Computed values

crystal & case & functional & remark & initial-state chemical shift of the Ga 1s binding energy from its mean in the defect-free film [eV] & initial-state Ga 1s core-level binding energy shift relative to the same atom in the defect-free structure [eV] \\
\hline
non-crystalline InGaZnO$_4$ & Ga atom (bonded to 4 O; 2.46 Å from the defect) at interstitial H (charge -1; as a hydroxyl; nearest metals Ga at 2.5 Å, Ga at 2.7 Å, In at 2.8 Å, Ga at 3.2 Å and Zn at 3.2 Å) & DFT (r2SCAN) & not checked against measurements; a learned potential made the glass; it may ionize in a larger cell; metals trap two of the electrons, and in HSE06 such forms are almost never as stable as charge +1; includes a lasting rearrangement of the glass; without the cell's charged background, about 0.2 eV higher per unit of positive charge; with the core hole its sign may differ & 0.16 & 0.18 \\